DFT results

Calculations on Fm-3m Mg2Ge(111) on Pna21 ZnGeN2(010) with r2SCAN+rVV10 with HSE06 band edges yield a valence-band offset (Mg₂Ge minus ZnGeN₂) of 2.17 eV and a conduction-band offset (Mg₂Ge minus ZnGeN₂) of -0.673 eV.
Calculations on the interface of Zn0.6875Mg0.3125O with zinc oxide grown on Zn0.6875Mg0.3125O(0001) with HSE06+SOC yield a conduction-band offset (ZnO minus Zn0.6875Mg0.3125O) of -0.455 eV, a calculated band gap E_g of Zn0.6875Mg0.3125O of 3.15 eV and a calculated band gap E_g of ZnO of 2.47 eV.
With r2SCAN+rVV10, we obtain for AgMg(110) on ZrO2(001) (baddeleyite structure) an equilibrium interfacial distance d_0 of 1.69 Å.
Calculations on Pd(111) on Sc2O3(110) (bixbyite structure) with r2SCAN+rVV10 yield an equilibrium interfacial distance d_0 of 1.96 Å.
With r2SCAN+rVV10, we obtain for face-centered cubic silver(111) grown on hexagonal palladium silicide (11-21) a work per unit area to separate the interface into two free surfaces of 2.36 J m⁻², a shortest interatomic distance across the interface of 2.55 Å and a work function of Ag minus that of Pd₂Si of -0.421 eV.
With r2SCAN+rVV10, we obtain for bcc sodium(100) grown on D03 LaMg₃(100) a work per unit area to separate the interface into two free surfaces of 0.725 J m⁻², a shortest interatomic distance across the interface of 3.19 Å and a work function of Na minus that of LaMg₃ of -0.735 eV.
Calculations on rhombohedral CaSnF₆(11-20) grown on orthorhombic ScAlN₂(100) [wurtzite (11-20)], fit 2 with r2SCAN+rVV10 yield a work per unit area to separate the interface into two free surfaces of 2.14 J m⁻², a shortest interatomic distance across the interface of 1.74 Å and an interfacial dipole energy of -0.0717 eV.
With r2SCAN+rVV10 with HSE06 band edges, we obtain for hexagonal scandium oxysulfide (0001)/orthorhombic lanthanum yttrium oxide (110) a valence-band offset (Sc₂O₂S minus LaYO₃) of 1.43 eV and a conduction-band offset (Sc₂O₂S minus LaYO₃) of -1.68 eV.
With r2SCAN+rVV10, we obtain for R-3m KBiS2(10-14) on P3221 SiO2(10-10) a shortest interatomic distance across the interface of 2.12 Å and an interfacial dipole energy of -2.33 eV.
With r2SCAN+rVV10, we obtain for monoclinic aluminum niobate (001) grown on cubic magnesium selenide (100) a work per unit area to separate the interface into two free surfaces of 0.352 J m⁻², a shortest interatomic distance across the interface of 2.31 Å and an interfacial dipole energy of -0.760 eV.
Calculations on tetragonal copper aluminum diselenide (110) grown on cubic rubidium selenide (110) with r2SCAN+rVV10 yield a work per unit area to separate the interface into two free surfaces of 0.789 J m⁻², a shortest interatomic distance across the interface of 2.33 Å and an interfacial dipole energy of 2.32 eV.
Calculations on monoclinic Ni₃Sn₄(100) grown on orthorhombic ruthenium diboride (110), fit 3 with r2SCAN+rVV10 yield a work per unit area to separate the interface into two free surfaces of 2.70 J m⁻², a shortest interatomic distance across the interface of 1.97 Å and a work function of Ni₃Sn₄ minus that of RuB₂ of -0.879 eV.